Computed values

Crystal, Symmetry, Case, Theory, Ionization potential [eV]
(11-20) lutetium(III) telluride surface, "R-3, #148", slab thickness = 7.3 Å, DFT-r2SCAN, 5.3